r2SCAN meta-GGA run on Ni9Sb2As in P4/mmm finished: formation energy per atom = -0.1 eV atom⁻¹
r2SCAN meta-GGA run on LaIr2SnSb in P4/nmm finished: real part of the dielectric function at 633 nm = 3.2, imaginary part of the dielectric function at 633 nm = 12
r2SCAN meta-GGA run on La3Pt2Sn4 in C2/m finished: mean Bader atomic volume of lanthanum = 23.8 Å^3, mean Bader atomic volume of platinum = 27.9 Å^3, mean Bader atomic volume of tin = 27.9 Å^3
r2SCAN meta-GGA run on Nb2InC in R3m finished: ρλ along the worst axis = 37.6 ×10⁻¹⁶ Ω m²
r2SCAN+rVV10 run on CaSc2Se4 in P2/m finished: elastic constant C44 = 32.4 GPa, elastic constant C55 = 37.8 GPa, elastic constant C66 = 39.7 GPa, elastic constant C15 = -14.7 GPa, elastic constant C25 = 9.0 GPa, elastic constant C35 = -2.5 GPa
r2SCAN+U run on Cu2Mn3Sn(PO4)6 in P1 finished: elastic constant C11 = 171 GPa, elastic constant C12 = 112 GPa, elastic constant C13 = 80.5 GPa, elastic constant C22 = 210 GPa, elastic constant C23 = 101 GPa, elastic constant C33 = 176 GPa
r2SCAN+U+rVV10 run on MnGe3I8 in R-3m finished: ⟨μ_spin(Mn)⟩ including induced moments = 5 Bohr magnetons
r2SCAN meta-GGA run on SrAg9Sn2 in R-3m finished: σ_abs/V for a small spherical nanoparticle in water at λ = 400–700 nm = 22 μm²/μm³, σ_abs/V for a small spherical nanoparticle in water at λ = 700–1350 nm = 2.8 μm²/μm³